Computed values

We ran r²SCAN on HSE06 geometries on a defect pair of substitutional sulfur and the nitrogen interstitial (S_Si–N_i) in silicon-I (charge 0, spin 1/2, about Cs symmetry, nucleus: Si with 1 S at 2.30 Å and 3 Si at 2.34 to 2.35 Å, 3.9 Å from the atom with the most spin) (remark: the cell is far too small for this state; the isotropic part lacks core polarization) and found that its isotropic ²⁹Si hyperfine parameter A_iso is -24.7 MHz and its axial spin-dipolar term b of the ²⁹Si A-tensor (A∥ = a_iso + 2b) is -6.85 MHz.
We ran rev-vdW-DF2 on an ordered monolayer of the carboxylic acid C7H5F9O2 (R-COOH → RCOO* + H*, R = 1H,1H,2H,2H-perfluorohexyl, H* on a surface anion) on bare AlN(10-10) (remark: not checked against measurements; a small difference, which magnifies errors) and found that its differential reaction energy per molecule from 2.16 to 2.59 molecules/nm² (negative = favorable) is -4.5 eV and its differential reaction energy per molecule from 2.59 to 3.24 molecules/nm² (negative = favorable) is -5.3 eV.
We ran RPBE//r²SCAN+rVV10 on the reaction Al* + NH3(g) → Al(NH3)* at a top Al atom (originally bonded to 6 F) on α-AlF3(01-12) at its sixfold site (1.92 nm² cell) (remark: not checked against measurements; a state may be metastable) and found that its ligand uptake energy (negative = exothermic) is -1.16 eV.
We ran PBEsol ΔSCF on r²SCAN+rVV10 geometries on an O atom (in C8H18HfO2; bonded to C and Hf, and to Hf of the surface) of the adsorbed product of the step O-H* + O-Hf(OtBu)3* → (O)2Hf(OtBu)2* + tBuOH (earlier: Hf(OtBu)4 binds at O-H and loses OtBu as tBuOH) on hydroxylated monoclinic HfO2(-111), with 2.3 terminal OH and 2.3 bridging OH per nm² (coverage 0.76 per nm²) (remark: not checked against measurements; the product may have lower forms) and found that its core-level O 1s binding-energy shift (relative to O bonded to C and Hf in gaseous Hf(OtBu)4) is -0.30 eV.
We ran HSE06 on V_O with added N near the a-HfO2/a-SiO2 interface (1.2 Å into the a-HfO2 from interface 1) (remark: one site in one model) and found that its M_tot (spin) for charge state +4 is 1 μ_B, its shortest bond length of the N atom, to O, charge state +4 is 1.282 Å, its intrinsic atomic orbital (IAO) partial charge of N in charge state +4 is 0.11 e and its max. Hirshfeld spin per atom (N, q = +4) is 0.55 μ_B.
We ran r²SCAN+rVV10 on the band of the torsion of OH bonded to Hf (one mode per cell) at the reacting site after the step O-HfI3* + H2O → O-HfI2(OH)* + HI (earlier: HfI4 binds at O-H and loses I as HI) on (101) surface of α-cristobalite SiO2 with 4.9 Q³ silanols/nm² (simulation cell of 1.6 nm²) (remark: the product may have lower forms; less sure, as it couples to atoms that were held) and found that its relative weight of the specified vibration in the band is 77 %.
We ran HSE06 on r²SCAN geometries on an H atom (neighbours Ga at 1.62 Å (which has 3 O), In at 2.02 Å (4 O); nearest O at 2.67 and 2.78 Å) at an O vacancy holding two H (charge +2; as one H on metal and a hydroxyl; the missing O was bonded to 2 In and 1 Ga; nearest metals Ga at 1.7 Å, In at 2.3 Å, In at 2.9 Å, In at 3.3 Å and Zn at 3.4 Å) in amorphous 3:1:1 indium-gallium-zinc oxide (remark: such values missed their lab check, which had only other elements; a learned potential made the glass; includes a lasting rearrangement of the glass) and found that its ²H quadrupolar coupling constant (C_Q) is 0.070 MHz and its asymmetry parameter η of the electric field gradient tensor is 0.30.
We ran r²SCAN + harmonic transition-state theory on an As–As bonded As dangling bond with two further Ga back-bonds, close to the Al2O3-on-As-terminated GaAs(001) interface (1.6 Å into the GaAs from interface 2, the lower As-terminated (001) face of GaAs against Al2O3, total charge +1, reaction: As-H + H on an anion → bare As + H2) (remark: one path at one site in one model; the bonds that change differ from those named; an end point may not be fully relaxed; more than one step, with one saddle converged; only H's modes are counted; no tunnelling; not checked against measurements) and found that its H/D KIE for the forward step at 125 °C is 2.2 and its H/D KIE for the forward step at 400 °C is 1.7.